r²SCAN+D3(BJ) run on Rb2KNbO4 (I-42m), point defect v_K^{×}, 40-atom cell, from the pure elements finished: formation energy = 4.30 eV
HSE06 run on titanium monosilicide (TiSi) (Cmcm), (010) surface, 18.6 Å film finished: computed band gap = 0.00 eV [measured: bulk TiSi (Pnma): band gap 0 eV (metallic, no gap)]
LDA run on bismuth monotelluride (BiTe) (P-3m1), point defect Sr_Bi (site 3 of 3), 1 in 18 (remark: doubtful: a missing or small moment may come from starting with too little spin, or none) finished: net spin magnetisation per cell = 0.000 μB, largest on-site spin moment = 0.000 μB
r2SCAN run on TaPt2 (Cmcm), (001) surface, 9.5 Å film finished: average nearest-neighbor distance ⟨d_NN⟩ = 2.673 Å, vertical distance between the film's topmost and bottommost nuclei = 7.058 Å, smallest interatomic separation = 2.665 Å